HSE06 on r²SCAN geometries run on a-InGaZnO4, H atom (neighbours Zn at 1.76 Å (which has 4 O); nearest O at 2.40 and 2.43 Å) with the most spin in its sphere at interstitial H (charge 0; as H on metal; nearest metals Zn at 1.8 Å, Zn at 2.4 Å, Ga at 2.4 Å, In at 2.5 Å and In at 2.9 Å) (remark: a learned potential made the glass; this form is never the stable one in HSE06) finished: isotropic ¹H hyperfine coupling = 1011 MHz, principal ¹H hyperfine value (smallest in size) = 1009 MHz, principal ¹H hyperfine value (middle in size) = 1012 MHz, principal ¹H hyperfine value (largest in size) = 1012 MHz